InZnNi2Pt2Sc2 in P-4m2 was studied in HSE06 (remark: doubtful: the cell and its end members may not have kept one structure), where its mixing enthalpy with respect to I-4m2 ScPtNiZn and I-4m2 ScPtNiIn equals 27.00 meV per atom.